Calculated properties

Pt on Ge's site in rutile GeO2 (P42/mnm) (charge +1, spin 1/2, about D2h symmetry, nucleus: Ge with 6 O at 1.87 to 1.93 Å, 3.47 Å from the atom with the most spin, mean of 4 alike) was studied in PBEsol on HSE06 geometries, where its CQ(⁷³Ge) equals 16.9 MHz and its spin-up minus spin-down electron count in the atom's Voronoi cell equals -0.001 electrons.